Task: estimate the r2SCAN meta-GGA result for CTa₂ (space group Pnnm, no. 58).
Answer: bulk modulus B0 275 GPa

Task: estimate the r2SCAN meta-GGA result for MgMnP (space group P4/nmm, no. 129).
Answer: bulk modulus B0 69 GPa

Q: What does r2SCAN meta-GGA give for BaAgAu4Sn2 (space group R-3m)?
A: The bulk modulus B0 is 64 GPa.

Q: What does r2SCAN meta-GGA give for CuO₈P₂V (space group P2₁/m, no. 11)?
A: The bulk modulus B0 is 51 GPa.

Q: What does r2SCAN+rVV10 give for C₈H₄N₈ (space group P2₁, no. 4)?
A: The bulk modulus B0 is 14 GPa.

Q: What does r2SCAN+rVV10 give for ErN₃O₉ (space group P2₁/c, no. 14)?
A: The bulk modulus B0 is 29 GPa.

Task: estimate the r2SCAN meta-GGA result for Ag₅Au₂Pd₅ (space group C2/m, no. 12).
Answer: bulk modulus B0 143 GPa

Q: What does r2SCAN meta-GGA give for Hg3S2F2 (space group I213)?
A: The bulk modulus B0 is 40 GPa.

Q: What does r2SCAN meta-GGA give for NO₃Ti₄ (space group Pm3̄m, no. 221)?
A: The bulk modulus B0 is 230 GPa.

Task: estimate the r2SCAN meta-GGA result for AgBa₂Sn (space group Fm3̄m, no. 225).
Answer: bulk modulus B0 28 GPa

Task: estimate the r2SCAN meta-GGA result for ZrNiIr (space group Imma).
Answer: bulk modulus B0 224 GPa

Q: What does r2SCAN meta-GGA give for BaBiO₆Ru (space group P312, no. 149)?
A: The bulk modulus B0 is 86 GPa.

Task: estimate the r2SCAN+U result for Cu₃Mn₂F₁₂·12H₂O (space group P1̄, no. 2).
Answer: bulk modulus B0 36 GPa

Q: What does r2SCAN meta-GGA give for Ag₂PdSn₄ (space group C2/m, no. 12)?
A: The bulk modulus B0 is 74 GPa.

Task: estimate the r2SCAN meta-GGA result for BaCrCuSe₃ (space group P2₁/m, no. 11).
Answer: bulk modulus B0 52 GPa

Q: What does r2SCAN meta-GGA give for Au₄Si₃Sr₂Zn (space group P4̄m2, no. 115)?
A: The bulk modulus B0 is 92 GPa.

Q: What does r2SCAN meta-GGA give for FeLaRu (space group Imma, no. 74)?
A: The bulk modulus B0 is 114 GPa.

Q: What does r2SCAN meta-GGA give for CuLaO₃ (space group Pbcm, no. 57)?
A: The bulk modulus B0 is 127 GPa.

Task: estimate the r2SCAN meta-GGA result for Cr₃FeP₄ (space group Pm, no. 6).
Answer: bulk modulus B0 113 GPa

Task: estimate the r2SCAN meta-GGA result for Cu4ZnAl (space group C2/m).
Answer: bulk modulus B0 145 GPa

Q: What does r2SCAN meta-GGA give for Cu3Au-type Ag₃Au?
A: The bulk modulus B0 is 115 GPa.

Q: What does r2SCAN meta-GGA give for As₈Ga₉N (space group P31m, no. 157)?
A: The bulk modulus B0 is 78 GPa.

Task: estimate the r2SCAN meta-GGA result for Ba2Ag(PO4)2 (space group C2/m).
Answer: bulk modulus B0 62 GPa

Task: estimate the r2SCAN meta-GGA result for Cu2MgSiSeS3 (space group Cm).
Answer: bulk modulus B0 77 GPa